Calculated properties

| Compound | Symmetry | Case | Theory | Remark | Result | experimental value |
|---|---|---|---|---|---|---|
| NbWTe4 | P-6m2 | -2% biaxial strain in the (0001) plane | LDA | - | density of states within about 0.2 eV of the Fermi level 0.628 states/eV per atom | - |
| RbAgBrI | R3m | - | PBE | - | density 4.600 g/cm³; mean distance to the nearest neighbour 3.143 Å; lattice constant a 4.679 Å; lattice constant c 22.86 Å; mean distance from the Rb site to its 6 nearest neighbours 3.547 Å | - |
| NbN | Fm-3m | - | LDA | - | density 8.582 g/cm³; mean distance to the nearest neighbour 2.179 Å; lattice constant a 4.358 Å; mean distance from the Nb site to its 6 nearest neighbours 2.179 Å | density = 8.4 g/cm³ (fcc, 298 K), a = 4.393 Å (δ, cubic) |
| Li5Sb | R32 | - | PBE | - | volume 18.4 Å³/atom | - |
| SnGe3HfSiP8 | Pm | - | PBE | - | volume 24.4 Å³/atom | - |
| ordered Mg0.75Zn0.25O | Pmmm | -1% strain applied along the [100] axis | PBEsol | without LO-TO splitting | highest zone-center phonon frequency 572 cm-1 | - |
| L12 Cu3Au | Pm-3m | - | PBEsol | doubtful | Poisson's ratio (Hill average) 0.352; longitudinal speed of sound in a polycrystal 4.425 km/s | - |
| Al3P2As | P3m1 | - | GFN1-xTB (tight binding) | - | bulk modulus 69 GPa | - |